First-principles data

When Cr on La's site in hexagonal La2O3 (P-3m1) (charge -1, spin 2, about C1 symmetry) is calculated with PBEsol on HSE06 geometries, the net spin magnetization summed over all Cr sites is 3.60 electrons, the net spin magnetization summed over all La sites is 0.11 electrons and the net spin magnetization summed over all O sites is 0.30 electrons.